transition-state theory with Eckart tunneling on r²SCAN-D4//ωB97X-D3(BJ) predicts that the gas-phase oxygen transfer MoI4 + N2O → MoOI4 + N2 (remark: the same calculation in ωB97M-V missed its lab check on rates; spin-contaminated; needs a change of spin, so may be far slower; a path in another spin may be far faster) has a log10 of the rate constant in cm³ molecule⁻¹ s⁻¹ (100 °C, singlet path, high-pressure limit) of -27.9, a log10 of the rate constant in cm³ molecule⁻¹ s⁻¹ (200 °C, singlet path, high-pressure limit) of -25.0, a log10 of the rate constant in cm³ molecule⁻¹ s⁻¹ (300 °C, singlet path, high-pressure limit) of -22.9 and a log10 of the rate constant in cm³ molecule⁻¹ s⁻¹ (400 °C, singlet path, high-pressure limit) of -21.4.
transition-state theory with Eckart tunneling on CCSD(T)//ωB97X-D3(BJ) predicts that the protonolysis reaction MoF5(g) + HI(g) → MoF4I(g) + HF(g) (remark: the same calculation in ωB97M-V missed its lab check on rates; its basis overbinds saddles with such heavy atoms, so the barrier is probably too low) has a log10 of the rate constant in cm³ molecule⁻¹ s⁻¹ (100 °C, high-pressure limit) of -15.4, a log10 of the rate constant in cm³ molecule⁻¹ s⁻¹ (200 °C, high-pressure limit) of -15.0, a log10 of the rate constant in cm³ molecule⁻¹ s⁻¹ (300 °C, high-pressure limit) of -14.7 and a log10 of the rate constant in cm³ molecule⁻¹ s⁻¹ (400 °C, high-pressure limit) of -14.5.
transition-state theory with Eckart tunneling on PW6B95-D3(BJ)//ωB97X-D3(BJ) predicts that the gas-phase formation of MoH(O)2I and SiI(CH3)3 from MoO2I2 and SiH(CH3)3 via ligand exchange (remark: not checked against measurements) has a log10 of the rate constant in cm³ molecule⁻¹ s⁻¹ (100 °C, high-pressure limit) of -26.0, a log10 of the rate constant in cm³ molecule⁻¹ s⁻¹ (200 °C, high-pressure limit) of -23.7, a log10 of the rate constant in cm³ molecule⁻¹ s⁻¹ (300 °C, high-pressure limit) of -22.2 and a log10 of the rate constant in cm³ molecule⁻¹ s⁻¹ (400 °C, high-pressure limit) of -21.1.
transition-state theory with Eckart tunneling on r²SCAN-D4//ωB97X-D3(BJ) gives the gas-phase ligand exchange Mo(CH2CHCH2)Cp(CO)2 + AlCl3 → MoCpCl(CO)2 + Al(CH2CHCH2)Cl2 (remark: not checked against measurements; in ωB97M-V at 300 °C it's limited by the products' separation, so only an upper bound) a log10 of the rate constant in cm³ molecule⁻¹ s⁻¹ (100 °C, high-pressure limit) of -28.5, a log10 of the rate constant in cm³ molecule⁻¹ s⁻¹ (200 °C, high-pressure limit) of -24.0, a log10 of the rate constant in cm³ molecule⁻¹ s⁻¹ (300 °C, high-pressure limit) of -21.1 and a log10 of the rate constant in cm³ molecule⁻¹ s⁻¹ (400 °C, high-pressure limit) of -19.1.
transition-state theory with Eckart tunneling on PBE0-D3(BJ)//ωB97X-D3(BJ) (ωB97X-V for some structures) predicts that the gas-phase formation of MoH(O)Cl3 and AlH2Cl from MoOCl4 and AlH3 via ligand exchange (remark: not checked against measurements; in ωB97M-V at 300 °C it's limited by collisions, so only an upper bound; overstated, as the saddle lies below the reactants) has a log10 of the rate constant in cm³ molecule⁻¹ s⁻¹ (100 °C, high-pressure limit) of -9.4, a log10 of the rate constant in cm³ molecule⁻¹ s⁻¹ (200 °C, high-pressure limit) of -9.3, a log10 of the rate constant in cm³ molecule⁻¹ s⁻¹ (300 °C, high-pressure limit) of -9.3 and a log10 of the rate constant in cm³ molecule⁻¹ s⁻¹ (400 °C, high-pressure limit) of -9.2.
transition-state theory with Eckart tunneling on ωB97M-V//ωB97X-D3(BJ) gives the gas-phase reaction HfCp2Cl2 + SiH3NHSiH3 → Hf(N(SiH3)2)Cp2Cl + HCl (second reactant: a molecular model of an imide bridge; surface modeled: silicon nitride) (remark: not checked against measurements) a log10 of the rate constant in cm³ molecule⁻¹ s⁻¹ (100 °C, high-pressure limit) of -26.1, a log10 of the rate constant in cm³ molecule⁻¹ s⁻¹ (200 °C, high-pressure limit) of -24.1, a log10 of the rate constant in cm³ molecule⁻¹ s⁻¹ (300 °C, high-pressure limit) of -22.8 and a log10 of the rate constant in cm³ molecule⁻¹ s⁻¹ (400 °C, high-pressure limit) of -21.8.
transition-state theory with Eckart tunneling on PBE0-D3(BJ)//ωB97X-D3(BJ) gives the gas-phase reaction WF6 + Si(NH2)4 → W(NH2)F5 + SiF(NH2)3 (second reactant: a molecular model of an amino group; surface modeled: silicon nitride) (remark: not checked against measurements; part of the path wasn't followed, so the barrier may be higher) a log10 of the rate constant in cm³ molecule⁻¹ s⁻¹ (100 °C, high-pressure limit) of -20.6, a log10 of the rate constant in cm³ molecule⁻¹ s⁻¹ (200 °C, high-pressure limit) of -19.5, a log10 of the rate constant in cm³ molecule⁻¹ s⁻¹ (300 °C, high-pressure limit) of -18.8 and a log10 of the rate constant in cm³ molecule⁻¹ s⁻¹ (400 °C, high-pressure limit) of -18.3.
transition-state theory with Eckart tunneling on PBE0-D3(BJ)//ωB97X-D3(BJ) predicts that the gas-phase abstraction Pt(MeCp)(CH3)3 + CH3 → Pt(cyclo[C(CH2)CHCHCHCH])(CH3)3 + CH4 (remark: not checked against measurements) has a log10 of the rate constant in cm³ molecule⁻¹ s⁻¹ (100 °C, high-pressure limit) of -16.2, a log10 of the rate constant in cm³ molecule⁻¹ s⁻¹ (200 °C, high-pressure limit) of -15.7, a log10 of the rate constant in cm³ molecule⁻¹ s⁻¹ (300 °C, high-pressure limit) of -15.3 and a log10 of the rate constant in cm³ molecule⁻¹ s⁻¹ (400 °C, high-pressure limit) of -15.0.
transition-state theory with Eckart tunneling on PBE0-D3(BJ)//ωB97X-D3(BJ) predicts that the gas-phase silylation reaction AlH(CH3)2 + Si2Cl6 → Al(SiCl3)(CH3)2 + SiHCl3 (remark: not checked against measurements; a far lower saddle may exist) has a log10 of the rate constant in cm³ molecule⁻¹ s⁻¹ (100 °C, high-pressure limit) of -21.8, a log10 of the rate constant in cm³ molecule⁻¹ s⁻¹ (200 °C, high-pressure limit) of -20.4, a log10 of the rate constant in cm³ molecule⁻¹ s⁻¹ (300 °C, high-pressure limit) of -19.4 and a log10 of the rate constant in cm³ molecule⁻¹ s⁻¹ (400 °C, high-pressure limit) of -18.7.
transition-state theory with Eckart tunneling on ωB97M-V//ωB97X-D3(BJ) gives the gas-phase protolysis Ru(EtCp)2 + HI → Ru(EtCp)I + EtCpH (EtCpH: 1-ethylcyclopentadiene) (remark: this method missed its lab check on rates) a log10 of the rate constant in cm³ molecule⁻¹ s⁻¹ (100 °C, high-pressure limit) of -30.0, a log10 of the rate constant in cm³ molecule⁻¹ s⁻¹ (200 °C, high-pressure limit) of -25.9, a log10 of the rate constant in cm³ molecule⁻¹ s⁻¹ (300 °C, high-pressure limit) of -23.7 and a log10 of the rate constant in cm³ molecule⁻¹ s⁻¹ (400 °C, high-pressure limit) of -22.2.
transition-state theory with Eckart tunneling on r²SCAN-D4//ωB97X-D3(BJ) predicts that the gas-phase reaction RuO4 + SiH(OSiH3)3 → RuH(O)3(OSi(OSiH3)3) (second reactant: a molecular model of a hydride; surface modeled: silica) (remark: not checked against measurements) has a log10 of the rate constant in cm³ molecule⁻¹ s⁻¹ (100 °C, high-pressure limit) of -30.9, a log10 of the rate constant in cm³ molecule⁻¹ s⁻¹ (200 °C, high-pressure limit) of -27.5, a log10 of the rate constant in cm³ molecule⁻¹ s⁻¹ (300 °C, high-pressure limit) of -25.2 and a log10 of the rate constant in cm³ molecule⁻¹ s⁻¹ (400 °C, high-pressure limit) of -23.6.
transition-state theory with Eckart tunneling on CCSD(T)//ωB97X-D3(BJ) predicts that the protonolysis reaction B(CH3)3(g) + HCl(g) → BCl(CH3)2(g) + CH4(g) (remark: the same calculation in ωB97M-V missed its lab check on rates) has a log10 of the rate constant in cm³ molecule⁻¹ s⁻¹ (100 °C, high-pressure limit) of -25.3, a log10 of the rate constant in cm³ molecule⁻¹ s⁻¹ (200 °C, high-pressure limit) of -22.8, a log10 of the rate constant in cm³ molecule⁻¹ s⁻¹ (300 °C, high-pressure limit) of -21.1 and a log10 of the rate constant in cm³ molecule⁻¹ s⁻¹ (400 °C, high-pressure limit) of -19.8.
transition-state theory with Eckart tunneling on ωB97M-V//ωB97X-D3(BJ) gives the gas-phase ligand exchange MoBr4 + AlH3 → MoHBr3 + AlH2Br (remark: not checked against measurements; in ωB97M-V at 300 °C it's limited by collisions, so only an upper bound; part of the path wasn't followed, so the barrier may be higher; overstated, as the saddle lies below the reactants) a log10 of the rate constant in cm³ molecule⁻¹ s⁻¹ (100 °C, high-pressure limit) of -9.4, a log10 of the rate constant in cm³ molecule⁻¹ s⁻¹ (200 °C, high-pressure limit) of -9.3, a log10 of the rate constant in cm³ molecule⁻¹ s⁻¹ (300 °C, high-pressure limit) of -9.3 and a log10 of the rate constant in cm³ molecule⁻¹ s⁻¹ (400 °C, high-pressure limit) of -9.3.
transition-state theory with Eckart tunneling on ωB97M-V//ωB97X-D3(BJ) predicts that the gas-phase silylation Cu(iPr-amd) + SiH4 → Cu(SiH3) + HiPr-amd (HiPr-amd: N,N'-diisopropylacetamidine, iPr-amd: N,N'-diisopropylacetamidinate) (remark: not checked against measurements; the pair may be trapped as a complex) has a log10 of the rate constant in cm³ molecule⁻¹ s⁻¹ (100 °C, high-pressure limit) of -14.2, a log10 of the rate constant in cm³ molecule⁻¹ s⁻¹ (200 °C, high-pressure limit) of -14.1, a log10 of the rate constant in cm³ molecule⁻¹ s⁻¹ (300 °C, high-pressure limit) of -14.0 and a log10 of the rate constant in cm³ molecule⁻¹ s⁻¹ (400 °C, high-pressure limit) of -13.8.
transition-state theory with Eckart tunneling on r²SCAN-D4//ωB97X-D3(BJ) gives the gas-phase formation of CuCl and SiH2ClI from CuI and SiH2Cl2 via ligand exchange (remark: not checked against measurements) a log10 of the rate constant in cm³ molecule⁻¹ s⁻¹ (100 °C, high-pressure limit) of -17.4, a log10 of the rate constant in cm³ molecule⁻¹ s⁻¹ (200 °C, high-pressure limit) of -15.6, a log10 of the rate constant in cm³ molecule⁻¹ s⁻¹ (300 °C, high-pressure limit) of -14.5 and a log10 of the rate constant in cm³ molecule⁻¹ s⁻¹ (400 °C, high-pressure limit) of -13.6.
transition-state theory with Eckart tunneling on ωB97M-V//ωB97X-D3(BJ) predicts that the gas-phase ligand exchange WH2Cp2 + AlCl3 → WHCp2Cl + AlHCl2 (remark: not checked against measurements; the pair may be trapped as a complex) has a log10 of the rate constant in cm³ molecule⁻¹ s⁻¹ (100 °C, high-pressure limit) of -20.7, a log10 of the rate constant in cm³ molecule⁻¹ s⁻¹ (200 °C, high-pressure limit) of -19.5, a log10 of the rate constant in cm³ molecule⁻¹ s⁻¹ (300 °C, high-pressure limit) of -18.8 and a log10 of the rate constant in cm³ molecule⁻¹ s⁻¹ (400 °C, high-pressure limit) of -18.3.
transition-state theory with Eckart tunneling on r²SCAN-D4//ωB97X-D3(BJ) predicts that the gas-phase addition WO2Cl2 + SiH4 → WH(O)(SiH3O)Cl2 (remark: not checked against measurements; may be far slower at low pressure) has a log10 of the rate constant in cm³ molecule⁻¹ s⁻¹ (100 °C, high-pressure limit) of -22.1, a log10 of the rate constant in cm³ molecule⁻¹ s⁻¹ (200 °C, high-pressure limit) of -20.2, a log10 of the rate constant in cm³ molecule⁻¹ s⁻¹ (300 °C, high-pressure limit) of -19.0 and a log10 of the rate constant in cm³ molecule⁻¹ s⁻¹ (400 °C, high-pressure limit) of -18.1.
transition-state theory with Eckart tunneling on PW6B95-D3(BJ)//ωB97X-D3(BJ) predicts that the gas-phase ligand-exchange pathway from Ir(acac)(CO)2 + SiH2I2 to IrI(CO)2 + SiH2IOC(CH3)(CHC(CH3)(O)) (acac: acetylacetonate) (remark: not checked against measurements) has a log10 of the rate constant in cm³ molecule⁻¹ s⁻¹ (100 °C, high-pressure limit) of -25.4, a log10 of the rate constant in cm³ molecule⁻¹ s⁻¹ (200 °C, high-pressure limit) of -23.4, a log10 of the rate constant in cm³ molecule⁻¹ s⁻¹ (300 °C, high-pressure limit) of -22.0 and a log10 of the rate constant in cm³ molecule⁻¹ s⁻¹ (400 °C, high-pressure limit) of -21.1.
transition-state theory with Eckart tunneling on r²SCAN-D4//ωB97X-D3(BJ) gives the protonolysis reaction IrF6(g) + HI(g) → IrF5I(g) + HF(g) (remark: the same calculation in ωB97M-V missed its lab check on rates; overstated, as the saddle lies below the reactants; strong spin-orbit coupling is left out) a log10 of the rate constant in cm³ molecule⁻¹ s⁻¹ (100 °C, high-pressure limit) of -19.7, a log10 of the rate constant in cm³ molecule⁻¹ s⁻¹ (200 °C, high-pressure limit) of -17.9, a log10 of the rate constant in cm³ molecule⁻¹ s⁻¹ (300 °C, high-pressure limit) of -16.8 and a log10 of the rate constant in cm³ molecule⁻¹ s⁻¹ (400 °C, high-pressure limit) of -16.0.
transition-state theory with Eckart tunneling on PBE0-D3(BJ)//ωB97X-D3(BJ) predicts that the gas-phase formation of InH(CH3)2 and CH3SiH2SiH3 from In(CH3)3 and Si2H6 via ligand exchange (remark: not checked against measurements) has a log10 of the rate constant in cm³ molecule⁻¹ s⁻¹ (100 °C, high-pressure limit) of -30.5, a log10 of the rate constant in cm³ molecule⁻¹ s⁻¹ (200 °C, high-pressure limit) of -27.3, a log10 of the rate constant in cm³ molecule⁻¹ s⁻¹ (300 °C, high-pressure limit) of -25.1 and a log10 of the rate constant in cm³ molecule⁻¹ s⁻¹ (400 °C, high-pressure limit) of -23.6.
transition-state theory with Eckart tunneling on ωB97M-V//ωB97X-D3(BJ) gives the gas-phase silylation reaction MoCl5 + SiHCl3 → Mo(SiCl3)Cl4 + HCl (remark: not checked against measurements) a log10 of the rate constant in cm³ molecule⁻¹ s⁻¹ (100 °C, high-pressure limit) of -30.9, a log10 of the rate constant in cm³ molecule⁻¹ s⁻¹ (200 °C, high-pressure limit) of -27.7, a log10 of the rate constant in cm³ molecule⁻¹ s⁻¹ (300 °C, high-pressure limit) of -25.6 and a log10 of the rate constant in cm³ molecule⁻¹ s⁻¹ (400 °C, high-pressure limit) of -24.0.
transition-state theory with Eckart tunneling on PBE0-D3(BJ)//ωB97X-D3(BJ) gives the vapor-phase oxidative addition (OA) step Ni(CO)3 + SiH2Cl2 → Ni(SiH2Cl)Cl(CO)3 (remark: the same calculation in ωB97M-V missed its lab check on rates; may be far slower at low pressure) a log10 of the rate constant in cm³ molecule⁻¹ s⁻¹ (100 °C, high-pressure limit) of -29.1, a log10 of the rate constant in cm³ molecule⁻¹ s⁻¹ (200 °C, high-pressure limit) of -26.1, a log10 of the rate constant in cm³ molecule⁻¹ s⁻¹ (300 °C, high-pressure limit) of -24.1 and a log10 of the rate constant in cm³ molecule⁻¹ s⁻¹ (400 °C, high-pressure limit) of -22.7.
transition-state theory with Eckart tunneling on PW6B95-D3(BJ)//ωB97X-D3(BJ) gives the gas-phase ligand exchange Ru(dmpd)2 + Al(CH3)3 → Ru(dmpd)(CH3) + Al(dmpd)(CH3)2 (dmpd: 2,4-dimethylpentadienyl) (remark: not checked against measurements; in ωB97M-V at 300 °C it's limited by the products' separation, so only an upper bound) a log10 of the rate constant in cm³ molecule⁻¹ s⁻¹ (100 °C, high-pressure limit) of -36.7, a log10 of the rate constant in cm³ molecule⁻¹ s⁻¹ (200 °C, high-pressure limit) of -30.3, a log10 of the rate constant in cm³ molecule⁻¹ s⁻¹ (300 °C, high-pressure limit) of -26.2 and a log10 of the rate constant in cm³ molecule⁻¹ s⁻¹ (400 °C, high-pressure limit) of -23.2.
transition-state theory with Eckart tunneling on ωB97M-V//ωB97X-D3(BJ) predicts that the gas-phase reaction HF + SiH3OSiOSiH3 → SiHF(OSiH3)2 (second reactant: a molecular model of a twofold Si, which is a silylene; surface modeled: silica) (remark: not checked against measurements) has a log10 of the rate constant in cm³ molecule⁻¹ s⁻¹ (100 °C, high-pressure limit) of -21.7, a log10 of the rate constant in cm³ molecule⁻¹ s⁻¹ (200 °C, high-pressure limit) of -19.9, a log10 of the rate constant in cm³ molecule⁻¹ s⁻¹ (300 °C, high-pressure limit) of -18.7 and a log10 of the rate constant in cm³ molecule⁻¹ s⁻¹ (400 °C, high-pressure limit) of -17.8.
transition-state theory with Eckart tunneling on r²SCAN-D4//ωB97X-D3(BJ) (ωB97X-V for some structures) gives the gas-phase reaction MoOF4 + SiF(OSiH3)3 → Mo(OSi(OSiH3)3)F5 (second reactant: a molecular model of a fluoride; surface modeled: silica) (remark: not checked against measurements) a log10 of the rate constant in cm³ molecule⁻¹ s⁻¹ (100 °C, high-pressure limit) of -30.7, a log10 of the rate constant in cm³ molecule⁻¹ s⁻¹ (200 °C, high-pressure limit) of -27.5, a log10 of the rate constant in cm³ molecule⁻¹ s⁻¹ (300 °C, high-pressure limit) of -25.5 and a log10 of the rate constant in cm³ molecule⁻¹ s⁻¹ (400 °C, high-pressure limit) of -24.0.
transition-state theory with Eckart tunneling on PW6B95-D3(BJ)//ωB97X-D3(BJ) predicts that the gas-phase formation of HfCl3I and SiH2ClI from HfCl4 and SiH2I2 via ligand exchange (remark: not checked against measurements) has a log10 of the rate constant in cm³ molecule⁻¹ s⁻¹ (100 °C, high-pressure limit) of -25.0, a log10 of the rate constant in cm³ molecule⁻¹ s⁻¹ (200 °C, high-pressure limit) of -22.8, a log10 of the rate constant in cm³ molecule⁻¹ s⁻¹ (300 °C, high-pressure limit) of -21.4 and a log10 of the rate constant in cm³ molecule⁻¹ s⁻¹ (400 °C, high-pressure limit) of -20.4.
transition-state theory with Eckart tunneling on r²SCAN-D4//ωB97X-D3(BJ) gives the gas-phase formation of SiCl3CH2CH3 and Zn(C2H5)Cl from SiCl4 and Zn(C2H5)2 via ligand exchange (remark: not checked against measurements) a log10 of the rate constant in cm³ molecule⁻¹ s⁻¹ (100 °C, high-pressure limit) of -27.5, a log10 of the rate constant in cm³ molecule⁻¹ s⁻¹ (200 °C, high-pressure limit) of -24.9, a log10 of the rate constant in cm³ molecule⁻¹ s⁻¹ (300 °C, high-pressure limit) of -23.2 and a log10 of the rate constant in cm³ molecule⁻¹ s⁻¹ (400 °C, high-pressure limit) of -21.9.
transition-state theory with Eckart tunneling on CCSD(T)//ωB97X-D3(BJ) gives the gas-phase formation of BHCl2 and SiHCl3 from BCl3 and SiH2Cl2 via ligand exchange (remark: not checked against measurements) a log10 of the rate constant in cm³ molecule⁻¹ s⁻¹ (100 °C, high-pressure limit) of -29.0, a log10 of the rate constant in cm³ molecule⁻¹ s⁻¹ (200 °C, high-pressure limit) of -25.9, a log10 of the rate constant in cm³ molecule⁻¹ s⁻¹ (300 °C, high-pressure limit) of -23.9 and a log10 of the rate constant in cm³ molecule⁻¹ s⁻¹ (400 °C, high-pressure limit) of -22.5.
transition-state theory with Eckart tunneling on PBE0-D3(BJ)//ωB97X-D3(BJ) predicts that the protonolysis reaction TiI4(g) + N2H4(g) → Ti(NH2NH)I3(g) + HI(g) (remark: the same calculation in ωB97M-V missed its lab check on rates; overstated, as the saddle lies below the reactants) has a log10 of the rate constant in cm³ molecule⁻¹ s⁻¹ (100 °C, high-pressure limit) of -10.7, a log10 of the rate constant in cm³ molecule⁻¹ s⁻¹ (200 °C, high-pressure limit) of -11.4, a log10 of the rate constant in cm³ molecule⁻¹ s⁻¹ (300 °C, high-pressure limit) of -11.9 and a log10 of the rate constant in cm³ molecule⁻¹ s⁻¹ (400 °C, high-pressure limit) of -12.2.
transition-state theory with Eckart tunneling on r²SCAN-D4//ωB97X-D3(BJ) gives the vapor-phase conversion of NbCl5 and CH3 into NbCl4 and CH3Cl by an abstraction mechanism (remark: not checked against measurements) a log10 of the rate constant in cm³ molecule⁻¹ s⁻¹ (100 °C, high-pressure limit) of -13.5, a log10 of the rate constant in cm³ molecule⁻¹ s⁻¹ (200 °C, high-pressure limit) of -13.2, a log10 of the rate constant in cm³ molecule⁻¹ s⁻¹ (300 °C, high-pressure limit) of -13.0 and a log10 of the rate constant in cm³ molecule⁻¹ s⁻¹ (400 °C, high-pressure limit) of -12.9.
transition-state theory with Eckart tunneling on r²SCAN-D4//ωB97X-D3(BJ) gives the gas-phase formation of BHCl2 and SiH3SiH2Cl from BCl3 and Si2H6 via ligand exchange (remark: not checked against measurements) a log10 of the rate constant in cm³ molecule⁻¹ s⁻¹ (100 °C, high-pressure limit) of -27.2, a log10 of the rate constant in cm³ molecule⁻¹ s⁻¹ (200 °C, high-pressure limit) of -24.4, a log10 of the rate constant in cm³ molecule⁻¹ s⁻¹ (300 °C, high-pressure limit) of -22.5 and a log10 of the rate constant in cm³ molecule⁻¹ s⁻¹ (400 °C, high-pressure limit) of -21.2.
transition-state theory with Eckart tunneling on PW6B95-D3(BJ)//ωB97X-D3(BJ) predicts that the gas-phase silylation Cu(iPr-amd) + Si2H6 → Cu(SiH3) + SiH3N(C(CH3)(NCH(CH3)2))(CH(CH3)2) (iPr-amd: N,N'-diisopropylacetamidinate) (remark: not checked against measurements; overstated, as the saddle lies below the reactants) has a log10 of the rate constant in cm³ molecule⁻¹ s⁻¹ (100 °C, high-pressure limit) of -10.0, a log10 of the rate constant in cm³ molecule⁻¹ s⁻¹ (200 °C, high-pressure limit) of -11.0, a log10 of the rate constant in cm³ molecule⁻¹ s⁻¹ (300 °C, high-pressure limit) of -11.8 and a log10 of the rate constant in cm³ molecule⁻¹ s⁻¹ (400 °C, high-pressure limit) of -12.3.